Computed values

amorphous indium gallium zinc oxide with an atomic ratio of In:Ga:Zn = 1:3:6, H atom (neighbours Ga at 1.56 Å (which has 3 O), Zn at 1.98 Å (4 O); nearest O at 2.17 and 2.59 Å) at an O vacancy holding one H (charge 0; as H on metal; the missing O was bonded to 1 In, 2 Ga and 1 Zn; nearest metals Zn at 1.7 Å, Ga at 1.9 Å, Ga at 2.3 Å, In at 2.7 Å and Ga at 3.2 Å) by LAK on r2SCAN geometries (remark: not checked against measurements; a learned potential made the glass; it may ionize in a larger cell; this form is never the stable one in HSE06) → one-third of the trace of the ¹H hyperfine tensor 11.2 MHz, ¹H hyperfine interaction along the principal axis of weakest coupling 9.4 MHz, principal hyperfine parameter Aii of ¹H (second largest in magnitude) 10.8 MHz, ¹H A-tensor principal value (largest by absolute value) 13.4 MHz
unmodified NiAl (110) surface, ordered monolayer of the carboxylic acid C7H6O2 (R-COOH → RCOO* + ½ H2, R = phenyl) by r2SCAN+rVV10 on rev-vdW-DF2 geometries (remark: this kind of calculation missed its lab check) → most favorable packing density by energy per molecule (3.46 or 4.33) 4.33 molecules/nm²
bare α-quartz SiO2(0001), closed by siloxane bridges, etch step (*O)3SiF + HF(g) + NH3(g) → (*O)2SiF2 + *OH + NH3(g) (HF breaking the Si-O back bond, with NH3 as the proton's relay; once the site has reacted with 1 HF), 1.44 nm² cell by r2SCAN+rVV10 → change in supercell dipole along the outward surface normal, from the pre-reaction surface to the post-reaction surface free of gaseous products -0.04 e Å
Si dangling bond with two Si and one O back-bonds near the SiO2/Si(001) interface (model 3), 0.7 Å into the Si from interface 2, total charge 0, reaction: Si• + H2 → Si-H + H by r2SCAN+rVV10 (remark: one path at one site in one model; the same calculation in HSE06 missed its lab check) → total-energy change from separated reactants to separated products 1.27 eV